Calculations on UVO5 (Pbcm) (temperature: 600 K) with r2SCAN+U yield a frequency below which heat is carried (50%) of 75 cm-1 and a frequency below which heat is carried (90%) of 323 cm-1. With r2SCAN+U+rVV10, we obtain for FeI2 (C2/m) (temperature: 300 K) a frequency below which heat is carried (50%) of 40 cm-1 and a frequency below which heat is carried (90%) of 80 cm-1. Calculations on B1 SrS (temperature: 600 K) with r2SCAN+rVV10 yield a frequency below which heat is carried (50%) of 64 cm-1 and a frequency below which heat is carried (90%) of 141 cm-1. With r²SCAN, we obtain for Ca3Al2O6 (I4/mmm) (temperature: 300 K) a frequency below which heat is carried (50%) of 134 cm-1 and a frequency below which heat is carried (90%) of 468 cm-1. Calculations on ZnSiAsP (I212121) (at 300 K) with r²SCAN yield a frequency below which heat is carried (50%) of 49 cm-1 and a frequency below which heat is carried (90%) of 89 cm-1. With r2SCAN+U, we obtain for Li2NiO2 (Immm) (at 300 K) a frequency below which heat is carried (50%) of 122 cm-1 and a frequency below which heat is carried (90%) of 266 cm-1. With r²SCAN, we obtain for orthorhombic SrUO4 (temperature: 300 K) a frequency below which heat is carried (50%) of 64 cm-1 and a frequency below which heat is carried (90%) of 441 cm-1. Calculations on YAlTe2 (Pm) (at 300 K) with r2SCAN+rVV10 yield a frequency below which heat is carried (50%) of 58 cm-1 and a frequency below which heat is carried (90%) of 114 cm-1.